{"compound": "bare Pnma-NiSi(010) (shortest cell edge along b)", "system": "surface Ni atom (bonded to 4 Si, and to Se of the adsorbate; 0.2 Å above the adsorbate-free surface's top heavy atom) beside intact adsorbed H2Se, coverage 0.89 × 10¹⁴ cm⁻²", "method": "r2SCAN on r2SCAN+rVV10 geometries", "remark": "the thin slab distorts; the surface is metastable, as it has a lower form; at best metastable, as a reacted form is lower", "ground-state QTAIM charge of Ni [e]": -0.41, "final-state Bader charge of Ni, including the core-hole charge [e]": -0.03}